MoSb12As11Te35I (Pm) by r²SCAN+rVV10 -> density 6.13 g/cm³, energy above competing phases 49 meV/atom, cohesive energy 2.75 eV/atom, states at Fermi level 0.19 per eV per atom
Sr<sub>2</sub>TiSnN<sub>4</sub> (I-4) by DFT-r2SCAN -> density 5.03 g/cm³, energy above competing phases 81 meV/atom, cohesive energy 4.80 eV/atom
LiZn<sub>2</sub>InTe<sub>4</sub> (P222<sub>1</sub>) by r²SCAN+rVV10 -> density 5.27 g/cm³, energy above competing phases 9 meV/atom, cohesive energy 2.84 eV/atom
BiSbO<sub>2</sub>S (C2/m) by DFT-r2SCAN -> density 6.25 g/cm³, energy above competing phases 41 meV/atom, cohesive energy 3.73 eV/atom
Ti<sub>13</sub>Nb<sub>4</sub>O<sub>4</sub>N<sub>15</sub> (P-3m1) by DFT-PBEsol -> density 5.81 g/cm³, energy above competing phases 50 meV/atom, states at Fermi level 0.38 per eV per atom
Sc<sub>4</sub>Ir<sub>3</sub>Sn (P4/mmm) by DFT-r2SCAN -> density 10.15 g/cm³, energy above competing phases 98 meV/atom, cohesive energy 6.01 eV/atom, states at Fermi level 0.41 per eV per atom
Ag<sub>23</sub>CdTcSb<sub>7</sub>O<sub>32</sub> (C2) by r²SCANh -> density 7.66 g/cm³, energy above competing phases 41 meV/atom
NaCdInI<sub>2</sub>Br<sub>2</sub> (Pnma) by DFT-r2SCAN -> density 3.95 g/cm³, energy above competing phases 50 meV/atom, cohesive energy 2.40 eV/atom
VO(AsO4)·3H2O (P-4) by r²SCAN+rVV10 -> density 2.50 g/cm³, energy above competing phases 25 meV/atom, cohesive energy 4.21 eV/atom
Zn<sub>31</sub>SnTe<sub>32</sub> (P-43m) by r²SCAN+rVV10 -> density 5.66 g/cm³, energy above competing phases 24 meV/atom, cohesive energy 2.62 eV/atom
Rb<sub>3</sub>VSe<sub>3</sub>S (Pnma) by r²SCAN+rVV10 -> density 3.72 g/cm³, energy above competing phases -8 meV/atom, cohesive energy 3.64 eV/atom
Ga<sub>2</sub>Cr<sub>7</sub>Te<sub>16</sub> (R-3m) by r²SCAN+D4 -> density 6.20 g/cm³, energy above competing phases 83 meV/atom, states at Fermi level 0.21 per eV per atom
NaPb<sub>2</sub>NdTi<sub>4</sub>O<sub>12</sub> (Pm) by DFT-r2SCAN -> density 6.69 g/cm³, energy above competing phases 16 meV/atom
Sr<sub>2</sub>(AsO<sub>4</sub>)Cl (P2<sub>1</sub>/c) by DFT-r2SCAN -> density 3.73 g/cm³, energy above competing phases 115 meV/atom, cohesive energy 4.90 eV/atom
Cd3Al2Sn3As8 (P-42m) by r²SCAN+rVV10 -> density 5.26 g/cm³, energy above competing phases 36 meV/atom, cohesive energy 3.15 eV/atom
GaAl<sub>2</sub>Ge<sub>2</sub>As<sub>3</sub> (R3m) by DFT-r2SCAN -> density 4.47 g/cm³, energy above competing phases 26 meV/atom, cohesive energy 3.70 eV/atom